Simulation summary

We ran r²SCAN on AuCd-type MoIr and found that its Tc (μ* = 0.10) is 3.5 K and its Tc (μ* = 0.16) is 1.2 K.

We ran PBEsol+SOC on D022 HfAl3 (space group I4/mmm) and found that its Tc (μ* = 0.10) is 0.00 K and its Tc (μ* = 0.16) is 0.00 K.

When Mo2 N1 (space group Pmmn) is calculated with r²SCAN, the Tc (μ* = 0.10) is 1.9 K and the Tc (μ* = 0.16) is 0.37 K.

We ran r²SCAN on Sc4Ir7Si6 (space group Im-3m) and found that its Tc (μ* = 0.10) is 0.00 K and its Tc (μ* = 0.16) is 0.00 K.

When HfB12 (space group Fm-3m) is calculated with r²SCAN, the Tc (μ* = 0.10) is 7.8 K and the Tc (μ* = 0.16) is 5.1 K.

When Ba1 Pd3 Zn2 (space group P6/mmm) is calculated with r²SCAN, the Tc (μ* = 0.10) is 0.00 K and the Tc (μ* = 0.16) is 0.00 K.

We ran r²SCAN on ZrNbC2 (space group R-3m) and found that its Tc (μ* = 0.10) is 9.4 K and its Tc (μ* = 0.16) is 4.4 K.

When La1 Ni1 Sn2 Zn1 (space group P4/nmm) is calculated with r²SCAN, the Tc (μ* = 0.10) is 0.00 K and the Tc (μ* = 0.16) is 0.00 K.

We ran r²SCAN on alpha-Ti3SiC2 and found that its Tc (μ* = 0.10) is 1.0 K and its Tc (μ* = 0.16) is 0.11 K.

When B2 C1 Ni2 Th1 (space group I4/mmm) is calculated with PBEsol+SOC, the Tc (μ* = 0.10) is 5.9 K and the Tc (μ* = 0.16) is 2.6 K.

We ran r²SCAN on Al2 Ni1 O1 Ti3 (space group Fd-3m) and found that its Tc (μ* = 0.10) is 1.2 K and its Tc (μ* = 0.16) is 0.17 K.

When Al1 Hf1 Ir2 (space group I4/mmm) is calculated with PBEsol+SOC, the Tc (μ* = 0.10) is 0.00 K and the Tc (μ* = 0.16) is 0.00 K.